compound  symmetry  case  functional  energy difference ΔE with respect to the R3m phase [meV/atom]
4H-SiC  P63mc  initial symmetry P63mc  non-SCC DFTB (tight binding)  2.32